compound; space group; system; method; remark; ordinary weak-field Hall coefficient at 295 K (negative if electron-like) (field along a) [×10⁻¹⁰ m³/C]; ordinary weak-field Hall coefficient at 295 K (negative if electron-like) (field along c) [×10⁻¹⁰ m³/C]; ordinary weak-field Hall coefficient at 295 K (negative if electron-like) (averaged over directions) [×10⁻¹⁰ m³/C]
Ag5Pb2O6; P-31m; relaxed using the r2SCAN functional; r2SCAN + Boltzmann transport with a constant mean free path; this method missed its lab check; -7.11; -12.7; -8.99